Computed values

Calculations on a (10$\bar{1}$1)-oriented slab of SrZn$_2$ (~14 Å thick, outermost Sr replaced by Eu) with HISS yield a computed band gap of 0.00 eV.
With r2SCAN, we obtain for Ta$_2$TiC$_2$Si in I4mm, #107 a lattice constant a of 3.025 Å and a lattice constant c of 17.88 Å.
Calculations on the neutral point defect Se$_{\mathrm{Ag}}$ in Ag$_2$CoSn$_3$Se$_8$ in R$\bar{3}$m, #166 (28-atom simulation cell) with HSE06 yield a net spin moment of the cell of 0.992 μB and a largest spin moment on one atom of 1.020 μB.
With r2SCAN, we obtain for the (1 0 0) surface plane of CaZn$_2$GaAl in I$\bar{4}$m2, #119 (6.1 Å thick) a density of states within about 0.2 eV of the Fermi level of 0.529 states/eV per atom.
With SCAN, we obtain for a neutral Se vacancy (site 2 of 2) in ScSe in P63/mmc (32-atom cell) a density of states within about 0.4 eV of the Fermi level of 0.509 states/eV per atom.
Calculations on the point defect Mn$_{\mathrm{Ta}}$ (site 1 of 2) in 6R-tantalum disulfide in R3m, #160 (1/8 substitution) with r2SCAN+rVV10 (remark: doubtful) yield a spin polarisation near the Fermi level of 1.04 % and a net spin moment of the cell of 5.826 μB.
Calculations on a neutral Re-on-Se antisite (site 4 of 4) in Nb2WReSe8 in Pmm2 (24-atom cell, from the pure elements) with rVV10 yield a formation energy of 4.06 eV.
Calculations on a neutral Sn-on-Si antisite (site 4 of 4) in SnSiGe2 in P1 (32-atom cell, from the pure elements) with HSE06 (remark: doubtful: it includes the strain energy of another functional's geometry) yield a formation energy of 0.11 eV.
With HSE06, we obtain for MgCdZnSeS2 in C2 a computed band gap of 2.82 eV.
With WC, we obtain for the (0 1 0) surface plane of Au$_3$Cu$_2$In in Cmmm, #65 (6.5 Å thick) a computed band gap of 0.00 eV.
Calculations on the point defect Cl$_{\mathrm{S}}$ (site 2 of 3) in ordered CdS$_{0.6}$Te$_{0.4}$ in R3m, #160 (1/12 substitution) with PBEsol yield a computed gap between filled and empty levels of 0.000 eV.
Calculations on a neutral In-on-Se antisite (site 4 of 4) in In3Se2S in P3m1 (48-atom cell) with r2SCAN+D3(BJ) (remark: doubtful: the moment doesn't fit the electron count, so bands are partly filled on this k-mesh) yield a net spin moment of the cell of 0.556 μB and a largest spin moment on one atom of 0.102 μB.
Calculations on the point defect Sb$_{\mathrm{Si}}$ in ordered Ba$_{0.5}$Ca$_{0.5}$CuSi in P$\bar{3}$m1, #164 (1/8 substitution) with PBEsol (remark: doubtful) yield a density of states within about 0.4 eV of the Fermi level of 0.576 states/eV per atom.
Calculations on HgGa$_2$Po$_4$ in I$\bar{4}$2m, #121 with PBEsol yield a formation energy of -0.10 eV/atom.
Calculations on an isolated sheet of AsNbO$_4$ in P$\bar{1}$, #2 (2 ML) with HISS+SOC yield an ionization energy of 7.55 eV.
Calculations on the neutral point defect Mn$_{\mathrm{Rh}}$ (next to 6 Ga and 2 Mn) in MnRh$_3$Ga$_2$ in P$\bar{3}$m1, #164 (36 atoms per supercell, pure elements as reference) with AM05 (remark: doubtful: it includes the strain energy of another functional's geometry) yield a formation energy of 1.49 eV.
Calculations on the (0 1 0) surface plane of Sc$_6$GeTe$_5$ in C2/m, #12 (6.1 Å thick) with HSEsol yield a density of states within about 0.2 eV of the Fermi level of 0.400 states/eV per atom.
With r2SCAN, we obtain for the (1 0 0) surface plane of Sc$_2$Cu$_2$Zn in P4/mbm, #127 (7.0 Å thick) a density of states within about 0.2 eV of the Fermi level of 0.809 states/eV per atom.
With PBEsol, we obtain for the (100) surface of Pb2HfRuO6 in I4/m (11.3 Å film) a density of states within about 0.2 eV of the Fermi level of 0.263 states/eV per atom, a spin polarisation near the Fermi level of -75.13 % and a largest spin moment on one atom of 1.082 μB.
Calculations on the (0 1 0) surface plane of barium metavanadate in C2/m, #12 (3.7 Å thick) with HSE06 yield a computed band gap of 4.31 eV.
Calculations on the point defect Si$_{\mathrm{P}}$ (next to 5 Nb and 1 Ta) in Ta$_2$Nb$_4$As$_3$P$_3$ in Cm, #8 (1/9 substitution) with r2SCAN yield a density of states within about 0.4 eV of the Fermi level of 0.273 states/eV per atom.
With HSE06, we obtain for the point defect Nb$_{\mathrm{Sn}}$ in Ba$_3$MnSn$_2$O$_9$ in P$\bar{3}$m1, #164 (1/4 substitution) a net spin moment of the cell of 7 μB and a largest spin moment on one atom of 3.303 μB.
Calculations on the point defect Pb$_{\mathrm{Ge}}$ (site 1 of 3) in ordered Sn$_{0.4}$Ge$_{0.3}$Si$_{0.3}$ in Cm, #8 (1/9 substitution) with HSE06 (remark: doubtful: the average over energy may be far from the value at the Fermi level itself, and can even change the other way) yield a density of states within about 0.4 eV of the Fermi level of 0.087 states/eV per atom.
With rSCAN, we obtain for the (0 0 1) surface plane of YAgSe$_2$ in P$\bar{4}$2$_1$m, #113 (4.3 Å thick) an ionization energy of 6.14 eV.
With PBEsol+SOC, we obtain for half-Heusler HoAuPb a density of states within about 0.2 eV of the Fermi level of 1.338 states/eV per atom, a largest spin moment on one atom of 3.447 μB and a largest orbital moment on one atom, in size of 3.745 μB.
Calculations on the neutral point defect Vac$_{\mathrm{O}}$ (3-fold site) in MgFeCo$_3$O$_8$ in R$\bar{3}$m, #166 (26 atoms per supercell, pure elements as reference) with PBEsol yield a formation energy of 2.50 eV.
With r2SCAN, we obtain for a neutral In vacancy (next to 4 P) in In2Ga6P7As in Cm (32-atom cell, from the pure elements) (remark: doubtful: it includes the strain energy of another functional's geometry) a formation energy of 4.18 eV.
Calculations on Re substituting for W in ZnWO4 in P2/c (1 in 4) with HISS (remark: doubtful) yield a computed widest gap near the Fermi level of 2.394 eV.
With r2SCAN+SOC, we obtain for Pd5AuAg2 in Pbam a density of states within about 0.4 eV of the Fermi level of 0.828 states/eV per atom.
With LDA, we obtain for the point defect Co$_{\mathrm{Ir}}$ in Ba$_2$Ir$_3$O$_9$ in I23, #197 (1/6 substitution) (remark: doubtful: it includes the strain energy of another functional's geometry) a substitution energy of -0.03 eV.
Calculations on Hf$_2$Sb in I4/mmm, #139 with HSEsol yield a density of states within about 0.2 eV of the Fermi level of 0.666 states/eV per atom and a mean Fermi velocity of 3.519 10⁵ m/s.
Calculations on the neutral point defect Vac$_{\mathrm{C}}$ (site 2 of 6) in ordered W$_{0.5}$Mo$_{0.5}$Si$_2$C$_3$ in P3m1, #156 (48-atom simulation cell) with r2SCAN+SOC yield a density of states within about 0.4 eV of the Fermi level of 0.309 states/eV per atom.